tetragonal Tc₂Al (I4/mmm), neutral Al vacancy, 27-atom cell, Al-rich by PET-OMAD-S (machine-learned potential) -> formation energy 3.30 eV
defect chalcopyrite CdGa2Se4 (I-4), neutral Ga vacancy (site 1 of 2), 35-atom cell, from the pure elements by PBEsol+D3 (remark: doubtful: it includes the strain energy of another functional's geometry) -> formation energy 3.69 eV
MoSeTe, neutral antisite Te on the Se sublattice (site 1 of 2) in a sheet, 36-atom cell, from the pure elements by r²SCAN -> formation energy 0.49 eV
tetragonal BaPtSi₃ (I4mm), neutral Ba vacancy, 25-atom cell, from the pure elements by GGA-PBEsol -> formation energy 3.66 eV
Mo4S5Se3 (Pm), neutral Se-on-S antisite (site 1 of 5), 24-atom cell, from the pure elements by DFT-LDA (remark: doubtful: it includes the strain energy of another functional's geometry) -> formation energy 0.72 eV
trigonal NbMoAs₂ (P3̄m1), neutral antisite As on the Nb sublattice (site 1 of 2), 32-atom cell, from the pure elements by PET-MAD-S 1.6 (machine-learned potential) -> formation energy 3.36 eV
Mo2SSe2Te (P3m1), neutral Mo-on-S antisite, 24-atom cell, from the pure elements by r²SCAN (remark: doubtful: it includes the strain energy of another functional's geometry) -> formation energy 4.96 eV
KSn2AsBr2 (P-6m2), neutral As-on-Br antisite, 24-atom cell, from the pure elements by r²SCAN (remark: doubtful: it includes the strain energy of another functional's geometry) -> formation energy 2.22 eV
tetragonal Sc₂BC₂ (I4/mmm), neutral antisite B on the C sublattice, under -0.75% of biaxial strain in the (001) plane, 25-atom cell, from the pure elements by PET-OMat-S (machine-learned potential) -> formation energy 1.17 eV
GaAlP2 (R3m), neutral Ga vacancy, 28-atom cell, from the pure elements by r²SCAN (remark: doubtful: it includes the strain energy of another functional's geometry) -> formation energy 4.95 eV
Hf₂ZrS₃Se₃, neutral antisite Zr on the Hf sublattice (next to 5 S and 1 Se) in a sheet, 27-atom cell, from the pure elements by PET-OMat-S (machine-learned potential) -> formation energy 0.06 eV
C14 Be2Mo (P63/mmc), neutral Mo vacancy, 36-atom cell, Be-rich by GGA-PBEsol -> formation energy 3.11 eV